DFT results

chlorinated monoclinic HfO2(-111) (2.3 terminal Cl nm⁻², 6.9 bridging Cl nm⁻²), recoil ejection of HfCl from the surface, kick along the outward normal to the group HfCl as a whole, which has 5 Hf-O and 1 Hf-Cl bonds to the surface and whose Hf lies 2.30 Å below the highest atom, 1.31 nm² cell at 0 K, one trajectory after a recoil of 22.82 eV, the departing fragment being the kicked atoms with any ligands that hung on them, less any that have broken away by r2SCAN molecular dynamics => Δz of the departing fragment at 13.02 fs 0.58 Å, Δz of the departing fragment at 23.43 fs 1.03 Å, Δz of the departing fragment at 36.77 fs 1.56 Å, Δz of the departing fragment at 51.66 fs 2.08 Å, Δz of the departing fragment at 67.17 fs 2.56 Å, Δz of the departing fragment at 85.72 fs 3.03 Å